Computed values

| Compound | Space group | Method | Bulk modulus K [GPa] |
|---|---|---|---|
| Ba2CO4 | Pnma | r2SCAN meta-GGA | 92 |
| AlMnTa | Cmcm | r2SCAN meta-GGA | 147 |
| Ti6O7 | P3121 | r2SCAN meta-GGA | 213 |
| ZnRh2Sr2 | P-3m1 | r2SCAN+rVV10 | 38 |
| TaSc2S6 | C2/m | r2SCAN+D4 | 66 |
| IrRuBaAs2 | I-4m2 | r2SCAN meta-GGA | 91 |
| Sn3TiAg4Te8 | R-3m | r2SCAN meta-GGA | 55 |
| NbTi3Sc4BiO16 | P-1 | r2SCAN meta-GGA | 141 |
| Mn2Ga3Se6 | C2/m | r2SCAN+rVV10 | 33 |
| Be5Zn2Hg3Te10 | C222 | r2SCAN meta-GGA | 51 |
| PaLaO4 | I41/amd | DFT (PBEsol) | 197 |
| KNiCr4S8 | C2/m | r2SCAN meta-GGA | 61 |
| CsBaSr2Ge4 | Pmmn | r2SCAN meta-GGA | 28 |
| CuTi4O2 | Cmcm | r2SCAN meta-GGA | 193 |
| IrRu3B4 | P-6m2 | r2SCAN meta-GGA | 327 |
| PtNi2S | I4/mmm | r2SCAN meta-GGA | 51 |